Calculated properties

crystal; space group; theory; remark; result
yttrium scandium fluoride YScF6; Fm-3m; DFT (LDA); -; Poisson's ratio (Hill average) 0.327
Sc4As3Se; Pm-3m; DFT-PBEsol; -; "Poisson's ratio (Hill average) 0.236; longitudinal speed of sound in a polycrystal 5.849 km/s; transverse speed of sound in a polycrystal 3.437 km/s; elastic Debye temperature 419.8 K"
MnIrRhSn intermetallic; Pmmm; DFT-PBEsol; not the ground state; "Poisson's ratio (Hill average) 0.329; longitudinal speed of sound in a polycrystal 4.925 km/s; transverse speed of sound in a polycrystal 2.488 km/s; elastic Debye temperature 336.3 K"
WRh7; Fm-3m; DFT-HSE06; -; "Poisson's ratio (Hill average) 0.248; longitudinal speed of sound in a polycrystal 6.374 km/s; transverse speed of sound in a polycrystal 3.688 km/s; elastic Debye temperature 509.6 K"